Computed values

Formula  Case  Functional  Remark  Result
an isolated pair of neutral Ba and W atoms  lowest electronic state found, spin-unrestricted  scalar-relativistic MP2  less sure, as one determinant describes the pair poorly; unlike r2SCAN's  number of unpaired electrons (n_α − n_β) at r = 2.2 Å 2; number of unpaired electrons (n_α − n_β) at r = 2.4 Å 2; number of unpaired electrons (n_α − n_β) at r = 2.6 Å 6
Na + In system (two neutral atoms in free space)  for the lowest-energy unrestricted determinant found  scalar-relativistic r2SCAN  -  number of unpaired electrons (n_α − n_β) at r = 1.1 Å 2; number of unpaired electrons (n_α − n_β) at r = 1.2 Å 2; number of unpaired electrons (n_α − n_β) at r = 1.3 Å 2; number of unpaired electrons (n_α − n_β) at r = 1.4 Å 2; number of unpaired electrons (n_α − n_β) at r = 1.5 Å 2; number of unpaired electrons (n_α − n_β) at r = 1.6 Å 2
As + Kr system (two neutral atoms in free space)  for the lowest-energy unrestricted determinant found  scalar-relativistic r2SCAN  -  number of unpaired electrons (n_α − n_β) at r = 3.5 Å 3; number of unpaired electrons (n_α − n_β) at r = 3.75 Å 3
an isolated pair of neutral Na and Ca atoms  lowest electronic state found, spin-unrestricted  scalar-relativistic r2SCAN  spin-contaminated, so the true ground state's may differ  number of unpaired electrons (n_α − n_β) at r = 0.45 Å 1
C + Mg system (two neutral atoms in free space)  for the lowest-energy unrestricted determinant found  scalar-relativistic r2SCAN  -  number of unpaired electrons (n_α − n_β) at r = 0.07 Å 0.00; number of unpaired electrons (n_α − n_β) at r = 0.1 Å 0.00; number of unpaired electrons (n_α − n_β) at r = 0.125 Å 0.00; number of unpaired electrons (n_α − n_β) at r = 0.15 Å 0.00; number of unpaired electrons (n_α − n_β) at r = 0.2 Å 0.00; number of unpaired electrons (n_α − n_β) at r = 0.25 Å 2
Tc + Pb system (two neutral atoms in free space)  for the lowest-energy unrestricted determinant found  scalar-relativistic LDA  unlike r2SCAN's  number of unpaired electrons (n_α − n_β) at r = 1.6 Å 1
an isolated pair of neutral S and Ru atoms  lowest electronic state found, spin-unrestricted  scalar-relativistic ωB97M-V  unlike r2SCAN's  number of unpaired electrons (n_α − n_β) at r = 1.6 Å 0.00
an isolated pair of neutral Zn and Ir atoms  lowest electronic state found, spin-unrestricted  scalar-relativistic ωB97M-V  unlike r2SCAN's  number of unpaired electrons (n_α − n_β) at r = 2 Å 1
Na + La system (two neutral atoms in free space)  for the lowest-energy unrestricted determinant found  scalar-relativistic r2SCAN  spin-contaminated, so the true ground state's may differ  number of unpaired electrons (n_α − n_β) at r = 1.2 Å 2; number of unpaired electrons (n_α − n_β) at r = 1.4 Å 2; number of unpaired electrons (n_α − n_β) at r = 1.5 Å 2; number of unpaired electrons (n_α − n_β) at r = 1.6 Å 2; number of unpaired electrons (n_α − n_β) at r = 2.4 Å 2; number of unpaired electrons (n_α − n_β) at r = 2.6 Å 2
an isolated pair of neutral Pd and La atoms  lowest electronic state found, spin-unrestricted  scalar-relativistic r2SCAN  -  number of unpaired electrons (n_α − n_β) at r = 0.8 Å 3; number of unpaired electrons (n_α − n_β) at r = 0.9 Å 1; number of unpaired electrons (n_α − n_β) at r = 1 Å 1; number of unpaired electrons (n_α − n_β) at r = 1.1 Å 1; number of unpaired electrons (n_α − n_β) at r = 1.2 Å 1; number of unpaired electrons (n_α − n_β) at r = 1.3 Å 1
P + Pd system (two neutral atoms in free space)  for the lowest-energy unrestricted determinant found  scalar-relativistic LDA  unlike r2SCAN's  number of unpaired electrons (n_α − n_β) at r = 0.25 Å 3; number of unpaired electrons (n_α − n_β) at r = 1.3 Å 1; number of unpaired electrons (n_α − n_β) at r = 1.4 Å 1; number of unpaired electrons (n_α − n_β) at r = 1.5 Å 1; number of unpaired electrons (n_α − n_β) at r = 1.6 Å 1; number of unpaired electrons (n_α − n_β) at r = 1.8 Å 1
Co + Bi system (two neutral atoms in free space)  for the lowest-energy unrestricted determinant found  scalar-relativistic PBE0  unlike r2SCAN's  number of unpaired electrons (n_α − n_β) at r = 1 Å 0.00; number of unpaired electrons (n_α − n_β) at r = 1.4 Å 4; number of unpaired electrons (n_α − n_β) at r = 1.6 Å 2
Tc + Hg system (two neutral atoms in free space)  for the lowest-energy unrestricted determinant found  scalar-relativistic MP2  unlike r2SCAN's  number of unpaired electrons (n_α − n_β) at r = 1.5 Å 1; number of unpaired electrons (n_α − n_β) at r = 1.6 Å 1; number of unpaired electrons (n_α − n_β) at r = 2 Å 3
He + Cd system (two neutral atoms in free space)  for the lowest-energy unrestricted determinant found  scalar-relativistic MP2  unlike r2SCAN's  number of unpaired electrons (n_α − n_β) at r = 0.3 Å 0.00
an isolated pair of neutral Cs and Ta atoms  lowest electronic state found, spin-unrestricted  scalar-relativistic LDA  unlike r2SCAN's  number of unpaired electrons (n_α − n_β) at r = 0.6 Å 2; number of unpaired electrons (n_α − n_β) at r = 1.3 Å 0.00; number of unpaired electrons (n_α − n_β) at r = 2.2 Å 4; number of unpaired electrons (n_α − n_β) at r = 2.4 Å 4
Ge + Rb system (two neutral atoms in free space)  for the lowest-energy unrestricted determinant found  scalar-relativistic MP2  unlike r2SCAN's  number of unpaired electrons (n_α − n_β) at r = 0.5 Å 1; number of unpaired electrons (n_α − n_β) at r = 0.7 Å 1
Ge + Sr system (two neutral atoms in free space)  for the lowest-energy unrestricted determinant found  scalar-relativistic CCSD(T)  unlike r2SCAN's  number of unpaired electrons (n_α − n_β) at r = 0.7 Å 0.00
an isolated pair of neutral Ar and Pt atoms  lowest electronic state found, spin-unrestricted  scalar-relativistic MP2  unlike r2SCAN's  number of unpaired electrons (n_α − n_β) at r = 2.4 Å 0.00; number of unpaired electrons (n_α − n_β) at r = 2.6 Å 0.00
Sc + Ir system (two neutral atoms in free space)  for the lowest-energy unrestricted determinant found  scalar-relativistic r2SCAN  -  number of unpaired electrons (n_α − n_β) at r = 0.7 Å 0.00; number of unpaired electrons (n_α − n_β) at r = 0.8 Å 0.00; number of unpaired electrons (n_α − n_β) at r = 0.9 Å 0.00; number of unpaired electrons (n_α − n_β) at r = 1 Å 0.00; number of unpaired electrons (n_α − n_β) at r = 1.1 Å 0.00; number of unpaired electrons (n_α − n_β) at r = 1.2 Å 0.00
Br + Rb system (two neutral atoms in free space)  for the lowest-energy unrestricted determinant found  scalar-relativistic r2SCAN  -  number of unpaired electrons (n_α − n_β) at r = 0.8 Å 2; number of unpaired electrons (n_α − n_β) at r = 0.9 Å 2; number of unpaired electrons (n_α − n_β) at r = 1 Å 2; number of unpaired electrons (n_α − n_β) at r = 1.1 Å 2; number of unpaired electrons (n_α − n_β) at r = 1.2 Å 2; number of unpaired electrons (n_α − n_β) at r = 1.3 Å 0.00
Mg + Ca system (two neutral atoms in free space)  for the lowest-energy unrestricted determinant found  scalar-relativistic CCSD(T)  less sure, as one determinant describes the pair poorly; unlike r2SCAN's  number of unpaired electrons (n_α − n_β) at r = 2.4 Å 0.00; number of unpaired electrons (n_α − n_β) at r = 2.6 Å 0.00; number of unpaired electrons (n_α − n_β) at r = 2.8 Å 0.00
S + Cr system (two neutral atoms in free space)  for the lowest-energy unrestricted determinant found  scalar-relativistic CCSD(T)  unlike r2SCAN's  number of unpaired electrons (n_α − n_β) at r = 1.5 Å 2
Mg + Ru system (two neutral atoms in free space)  for the lowest-energy unrestricted determinant found  scalar-relativistic PBE0  unlike r2SCAN's  number of unpaired electrons (n_α − n_β) at r = 0.3 Å 0.00; number of unpaired electrons (n_α − n_β) at r = 0.7 Å 4